According to PET-MAD-S 1.6 (machine-learned potential), Sn2PbSi (P-4m2) has an incompressibility of 44 GPa.
At the PET-OMat-S (machine-learned potential) level, BePb2SrTi (#129) shows an incompressibility of 50 GPa.
At the r2SCAN+D3(BJ) level, Ba6GaN5 (P63/mcm) shows an incompressibility of 58 GPa.
At the MACE-MPA-0 (machine-learned potential) level, CdO3Sn (#155) shows an incompressibility of 138 GPa. Experiment gives CdO3Sn (phase not stated) a bulk modulus of 185 GPa.
At the PET-MAD-S 1.6 (machine-learned potential) level, HfSi2V (#47) shows an incompressibility of 137 GPa.
At the SevenNet-l3i5+D3(BJ) (machine-learned potential) level, GeNa2O2 (#19) shows an incompressibility of 41 GPa.
According to MACE-MPA-0 (machine-learned potential), ordered Sr0.5Ba0.5NbO3 (#225) has an incompressibility of 163 GPa.
According to PBE, Mn (Im-3m) (remark: not the ground state) has an incompressibility of 252 GPa. When Mn (cubic, I-43m) is measured, the bulk modulus is 125 GPa (293 K, adiabatic).
According to MACE-MPA-0 (machine-learned potential), ordered Sr0.5Ba0.5H2 (#123) has an incompressibility of 32 GPa.
According to MACE-MPA-0 (machine-learned potential), AlLa2O6Y (#38) has an incompressibility of 130 GPa.
According to PBEsol, O4SiTi (#216) has an incompressibility of 116 GPa.
According to LDA, GaN4Sc2Y (#123) (lattice fixed to that of YSc2InN4) has an incompressibility of 153 GPa.
According to PBEsol, ZnSiN2 (R3m) has an incompressibility of 186 GPa.
At the PET-OMat-S (machine-learned potential) level, ordered Zr0.5Ti0.5TaSi2 (#47) shows an incompressibility of 152 GPa.
At the PBEsol level, ILaS4Sc2 (#123) (lattice fixed to that of LaSc2S4Br) shows an incompressibility of 63 GPa.
According to PET-OMat-S+D3(BJ) (machine-learned potential), ordered Hg0.5Zn0.5S (#156) has an incompressibility of 62 GPa.
According to PET-OMAD-S (machine-learned potential), ZrTaSi4 (F222) has an incompressibility of 149 GPa.
According to optB88-vdW, HfSSe (P3m1) has an incompressibility of 40 GPa.
According to PBEsol, Al (Fm-3m) has an incompressibility of 83 GPa. In experiments on Al (Fm-3m), the bulk modulus is 70 GPa.
According to MACE-MPA-0 (machine-learned potential), Fe7Co (Cmmm) has an incompressibility of 212 GPa.
According to PET-OMAD-S (machine-learned potential), ordered Sc0.5In0.25Al0.25N (#123) has an incompressibility of 194 GPa.
At the r²SCAN level, Cl6Rb2Ta (#225) shows an incompressibility of 15 GPa.
According to Stillinger-Weber (force field), Cd2S3Zn (#156) has an incompressibility of 74 GPa.
According to GFN1-xTB (tight binding), Co3PtSi4 (R3) has an incompressibility of 146 GPa.
According to PET-OMAD-S (machine-learned potential), Ge2Si3Sn (#44) has an incompressibility of 70 GPa.
At the MACE-MPA-0 (machine-learned potential) level, ZnHgSeTe (P3m1) shows an incompressibility of 41 GPa.
According to PBE, BiNaTe2 (#166) has an incompressibility of 27 GPa.
At the PET-OMat-S (machine-learned potential) level, AlGaNSb (#25) shows an incompressibility of 67 GPa.
According to PET-OMat-S (machine-learned potential), L12 Al3Y has an incompressibility of 72 GPa.
At the WC level, K2CdZnAs2 (P-6m2) (remark: doubtful: the cell is unstable against strain in DFT) shows an incompressibility of 31 GPa.
At the r²SCAN level, zinc-blende GaP (F-43m) shows an incompressibility of 88 GPa. When it is measured, the bulk modulus is 88 GPa (293 K).
At the PBE level, Li2MgSb (#123) shows an incompressibility of 36 GPa.